{"formula": "Hf5Ge3P", "sg": "P6_3/mcm, No. 193", "xc": "DFT (r2SCAN)", "V/N [Å3/atom]": 18.0}
{"formula": "genthelvite (Zn4Be3Si3O12S)", "xc": "DFT (r2SCAN)", "NN Be–O separation [angstrom]": 1.63, "NN Si–O separation [angstrom]": 1.63, "NN Zn–O separation [angstrom]": 1.97, "NN Zn–S separation [angstrom]": 2.33}
{"formula": "SrCa3Si2", "sg": "Pmc2_1, No. 26", "xc": "r2SCAN shifted to the HSE06 gap", "static index of refraction (electronic only)": 3.53, "electronic dielectric constant": 12.5, "real part of the complex refractive index at 589 nm": 4.63, "optical birefringence (λ → ∞)": 0.040, "birefringence at 589 nm": 0.936, "direct absorption edge (α = 1 μm⁻¹) [eV]": 0.94}
{"formula": "BiZrO4", "sg": "Cmmm, No. 65", "xc": "DFT (r2SCAN)", "real permittivity ε′ at 633 nm": 5.0, "imaginary part of the dielectric function at 633 nm": 0.08}
{"formula": "CaLaAu4Zn2", "sg": "P4/mmm, No. 123", "xc": "DFT (r2SCAN)", "main component Vzz of the EFG tensor at Ca [×10²¹ V/m²]": 0.60, "EFG asymmetry (Ca)": 0.00, "Ca quadrupolar coupling magnitude [MHz]": 0.589, "max. NQR freq. (Ca) [MHz]": 0.126, "main component Vzz of the EFG tensor at La [×10²¹ V/m²]": -0.49, "EFG asymmetry (La)": 0.00}
{"formula": "Rb3PrTm2Se6", "sg": "C2/m", "xc": "r2SCAN+rVV10", "formation enthalpy [eV atom⁻¹]": -2.02}
{"formula": "CoIrTe6", "sg": "R-3, No. 148", "xc": "DFT (r2SCAN)", "formation enthalpy [eV atom⁻¹]": -0.12}
{"formula": "Mg2NiZn3", "sg": "R-3m, No. 166", "xc": "DFT (r2SCAN)", "average Bader volume of Mg [Å^3]": 6.3, "average Bader volume of Ni [Å^3]": 19.9, "average Bader volume of Zn [Å^3]": 19.0}
{"formula": "Rh2VGa", "sg": "I4/mmm, No. 139", "xc": "DFT (r2SCAN)", "net magnetization [Bohr magnetons per atom]": 0.12}
{"formula": "Na7BiO6", "sg": "C2/m, No. 12", "xc": "DFT (r2SCAN)", "formation enthalpy [eV atom⁻¹]": -1.46}
{"formula": "FeCo2", "sg": "C2/m, No. 12", "xc": "DFT (r2SCAN)", "average Bader volume of Fe [Å^3]": 10.9, "average Bader volume of Co [Å^3]": 11.4}
{"formula": "Tl2SrMgF6", "sg": "C2/m, No. 12", "xc": "r2SCAN+SOC", "spin-splitting energy ΔE (VB) [meV]": 0.00, "k-linear spin-splitting coefficient of the valence band [eV Å]": 0.00, "CB spin splitting [meV]": 0.00, "conduction band spin splitting parameter αc [eV Å]": 0.00}